LAK + Boltzmann transport with a constant mean free path gives rhombohedral trinickel disulfide (r2SCAN-relaxed structure) (remark: the same calculation in r2SCAN missed its lab check) an initial slope dρ_H/dB of the ordinary Hall resistivity for B ∥ a at 295 K (negative if electron-like) of -0.863 ×10⁻¹⁰ m³/C, an ordinary Hall resistivity per unit field ρ$_{H}$/B at 295 K for weak B along c (negative for electron-like conduction) of -1.42 ×10⁻¹⁰ m³/C and an orientation-averaged normal Hall coefficient at 295 K (low field, negative for n-type conduction) of -1.05 ×10⁻¹⁰ m³/C. HSE06 ΔSCF on r²SCAN+rVV10 geometries predicts that a surface O atom (bonded to 3 Al; 3.3 Å below the adsorbate-free surface's top heavy atom) beside intact adsorbed AlMe2(OiPr) on amorphous Al2O3 with 7.2 OH per nm² (coverage 0.90 per nm²) (remark: its lab check passed, but had no case like this; one small patch, and a learned potential made the glass; the surface is metastable, as it has a lower form; a bond of the surface opens) has an O 1s core-level binding energy (CLBE, from the surface's pre-adsorption vacuum level, aligned to one measured peak) of 536.79 eV and an O 1s binding energy shift relative to the substrate peak of 0.80 eV. HSE06 on r²SCAN+rVV10 geometries predicts that a missing O atom at the (010) 180° domain wall of ferroelectric orthorhombic HfO$_{2}$ (space group Pca2₁) (Pbca-type wall with reversed tetragonal displacements and in-register polar layers, defect of charge +2 at fractional coordinates (0.25, 0.75, 0.25) of the nonpolar parent, 3-fold oxygen site, wall area per defect 53 Å²) (remark: not checked against measurements; uncorrected for its images' field, which can attract the wall) has a defect–wall interaction energy, with attraction counted as positive of -0.002 eV and a magnitude of the energy change of the defect from one domain to the other of 0.001 eV. RPBE//r²SCAN+rVV10 gives the reaction B(C2H5)2* → BC2H5* + H* + C2H4(g) (β-hydride elimination; the group's β H atom goes to a surface Si atom that is two bonds from its site) at the two atoms of one dimer (Si-B(C2H5)2 and Si-H) on Si(001)-(2×1) with no spectator adsorbates around the reaction site (2.36 nm² surface cell) (remark: not checked against measurements) a ΔE to the non-interacting products (reaction energy) of 1.99 eV.